crystal; space group; system; method; remark; ¹⁷⁷Hf isotropic hyperfine parameter a_iso [MHz]; ¹⁷⁷Hf anisotropic hyperfine parameter b (A∥ = a + 2b) [MHz]
InGaZnO4; P2/m; Hf on In's site next to Zn on Ga's site, Ga and Zn ordered in rows, charge +1, spin 1/2, on the In site with 6 O at a mean 2.19 Å, about Cs symmetry, nucleus: Hf with 7 O at 2.08 to 2.33 Å, part of the defect, 6.18 Å from the atom with the most spin; DD-PBE0 on HSE06 geometries; the isotropic part lacks core polarization; -0.12; 0.02